transition-state theory on optB88-vdW//r2SCAN+rVV10 run on amorphous WO3 surface bearing 4.1 OH groups per square nanometer, a model of the native oxide on W metal, reaction O-H* + HfCl4 → O-HfCl3* + HCl at a full inhibitor layer of butylphosphonic acid (bound by BuPO3H2 + OH* → PC4H10O3* + H2O; 1.4 per nm²), less one molecule per cell,, cell footprint 1.46 nm², gas pressure set to 10 Pa (remark: not checked against measurements; one patch of a glass that a learned potential made; with estimated vibrations) finished: log10 of the net rate per site in s⁻¹ at 150 °C, ignoring competing reactions = 4.2, log10 of the net rate per site in s⁻¹ at 250 °C, ignoring competing reactions = 4.1, log10 of the net rate per site in s⁻¹ at 350 °C, ignoring competing reactions = 4.0
transition-state theory on HSE06-D3(BJ)//r2SCAN+rVV10 run on Co native oxide surface model: wurtzite CoO(0001), 5.7 OH/nm², all bridging, reaction [C4H9O3P]* + Ru(tmm)(CO)3 → [C4H9O3P]Ru(tmm)(CO)2* + CO (Ru(tmm)(CO)3 = tricarbonyl(trimethylenemethane)ruthenium) at a full inhibitor layer of butylphosphonic acid (bound by BuPO3H2 → PC4H10O3* + H*; 2.8 per nm²), less one molecule per cell,, cell footprint 1.40 nm², gas pressure set to 10 Pa (remark: not checked against measurements; an unconfirmed saddle; with estimated vibrations) finished: log10 of the net rate per site in s⁻¹ at 150 °C, ignoring competing reactions = -13.6, log10 of the net rate per site in s⁻¹ at 250 °C, ignoring competing reactions = -11.1, log10 of the net rate per site in s⁻¹ at 350 °C, ignoring competing reactions = -9.3
transition-state theory on r2SCAN+rVV10 run on amorphous HfO2 surface with an OH density of 6.7 nm⁻², reaction [C6H4FN]H* + Hf(NMe2)4 → [C6H4FN]Hf(NMe2)3* + HNMe2 (Hf(NMe2)4 = tetrakis(dimethylamido)hafnium) at a full inhibitor layer of FC6H4NH2 (bound by FC6H4NH2 + OH* → C6H5NF* + H2O; 3.3 per nm²), cell footprint 1.19 nm², gas pressure set to 10 Pa (remark: not checked against measurements; an unconfirmed saddle; one patch of a glass that a learned potential made; other bonds change too; with estimated vibrations) finished: log10 of the forward prefactor in s⁻¹ at 250 °C, with the adsorbed state as the initial state = 11.0, log10[k(250 °C)/s⁻¹] for the adsorbed precursor state reacting = 1.2
transition-state theory on rev-vdW-DF2//r2SCAN+rVV10 run on bare cubic TaN(100), distorted, reaction MoO2(acac)2 → C10H13MoO6* + H* (by C-H scission, with the H going to the surface's N; MoO2(acac)2 = bis(acetylacetonato)dioxomolybdenum), 1.54 nm² cell, gas at 10 Pa (remark: this method missed its lab check on sticking probabilities; a structure isn't fully relaxed; crowded by its periodic images; its electronic state is in doubt; other bonds change too; the adsorbed molecule has a nearly broken bond; the ideal slab's distortion is peculiar to this cell; the product can fall back, so it assumes a further step that takes 1 s; with estimated vibrations) finished: log10 of the net rate per site in s⁻¹ at 150 °C, ignoring competing reactions = -5.8, log10 of the net rate per site in s⁻¹ at 250 °C, ignoring competing reactions = -4.9, log10 of the net rate per site in s⁻¹ at 350 °C, ignoring competing reactions = -4.2, log10 of the net rate per site in s⁻¹ at 450 °C, ignoring competing reactions = -3.7
RPBE//r2SCAN+rVV10 run on TiN(111), with a full layer of O in the places of the next N, and H on one O in three, carrying the product of O-H* + MoCp2H2 → O-MoH(C5H5)2* + H2, reaction MoH(C5H5)2* + H2 → MoH2(C5H5)2* + H* (with that H on an atom that held the fragment), 0.93 nm² cell (remark: not checked against measurements; a structure isn't fully relaxed; the precursor's own reaction is doubtful; the reference surface relaxed to a lower form) finished: activation energy from the adsorbed state = 0.82 eV, transition-state energy relative to the separated reactants = 0.88 eV
r2SCAN+rVV10 run on pristine Cu(111), (1-ethyl-1,4-cyclohexadiene)(ethylbenzene)ruthenium adsorbed on a full inhibitor layer of 3-hexyne (bound by hexyne → C6H9* + ½ H2; 2.7 per nm²), supercell area of 1.48 nm² (remark: not checked against measurements) finished: molecular adsorption energy (negative if bound) = -0.72 eV
transition-state theory on rev-vdW-DF2//r2SCAN+rVV10 run on methylated amorphous SiO2 (a model of SiOCH), with 2.8 Si-CH3 and 1.4 OH per nm², carrying the product of O-H* + Mo(MeCp)(CO)2(NO) → O-Mo(CO)2(NO)* + MeCpH, reaction Mo(CO)2(NO)* + H2 → MoH(CO)2(NO)* + H* (with that H on an atom that held the fragment), cell footprint 1.45 nm², gas pressure set to 10 Pa (remark: not checked against measurements; one patch of a glass that a learned potential made; the slab may have a lower form; with estimated vibrations) finished: log10[k(250 °C)/s⁻¹] for the adsorbed precursor state reacting = 3.5
r2SCAN+rVV10 run on pristine Ru(0001), reaction Ru(acac)3 → Ru(acac)2* + acac* (Ru(acac)3 = tris(acetylacetonato)ruthenium) at a full inhibitor layer of acetic acid (bound by AcOH → C2H3O2* + ½ H2; 7.6 per nm²), less one molecule per cell,, supercell area of 1.57 nm² (remark: not checked against measurements; a surface atom is drawn up, over an unknown barrier; from a constrained structure, not a true saddle) finished: transition-state energy relative to the separated reactants = 5.35 eV, activation energy from the adsorbed state = 6.47 eV, transition-state destabilization by the inhibitor (positive if raised), inhibited minus uninhibited surface at their respective best sites = 9.35 eV
transition-state theory on rev-vdW-DF2//r2SCAN+rVV10 run on silicon (100)-(2×1) surface in which every dimer carries one NH2 group and one hydrogen atom (NH2 always on the same side of the row), reaction N-H* + Hf(MeCp)2Me(OMe) → N-Hf(MeCp)2(OMe)* + CH4 (Hf(MeCp)2Me(OMe) = methoxo(methyl)bis(methylcyclopentadienyl)hafnium), cell footprint 1.18 nm², gas pressure set to 10 Pa (remark: this method missed its lab check on sticking probabilities; crowded by its periodic images) finished: log10 of the net rate per site in s⁻¹ at 150 °C, ignoring competing reactions = -8.1, log10 of the net rate per site in s⁻¹ at 250 °C, ignoring competing reactions = -7.4, log10 of the net rate per site in s⁻¹ at 350 °C, ignoring competing reactions = -6.8, log10 of the net rate per site in s⁻¹ at 450 °C, ignoring competing reactions = -6.4
rev-vdW-DF2//r2SCAN+rVV10 run on amorphous RuO2 film on Ru(0001) bearing 3.8 OH/nm² (model of the native oxide on Ru), bis(ethylcyclopentadienyl)ruthenium adsorbed on a full inhibitor layer of acetylacetone (enol) (bound by Hacac + OH* → C5H7O2* + H2O; 2.5 per nm²), supercell area of 1.57 nm² (remark: not checked against measurements; its electronic state is in doubt; one patch of a glass that a learned potential made) finished: molecular adsorption energy (negative if bound) = -1.14 eV
transition-state theory on r2SCAN+rVV10 run on pristine Co(0001), reaction Mo(PhEt)2 → C16H19Mo* + H* (by C-H scission; Mo(PhEt)2 = bis(ethylbenzene)molybdenum), cell footprint 1.47 nm², gas pressure set to 10 Pa (remark: this method missed its lab check on sticking probabilities; a higher saddle may lie on the way; a lower path may exist; with estimated vibrations) finished: decadic logarithm of the reverse reaction rate constant, k in s⁻¹, at 250 °C = 3.9
optB88-vdW//r2SCAN+rVV10 run on pristine W(110), reaction Hf(MeCp)2Me2 → C14H19Hf* + H* (by C-H scission; Hf(MeCp)2Me2 = dimethylbis(methylcyclopentadienyl)hafnium) at a full inhibitor layer of aniline (bound by aniline → C6H6N* + ½ H2; 2.7 per nm²), supercell area of 1.48 nm² (remark: not checked against measurements) finished: transition-state energy relative to the separated reactants = 0.55 eV, activation energy from the adsorbed state = 1.58 eV, transition-state destabilization by the inhibitor (positive if raised), inhibited minus uninhibited surface at their respective best sites = 2.21 eV, ΔEr for forming the adsorbed products from the non-interacting reactants = -0.20 eV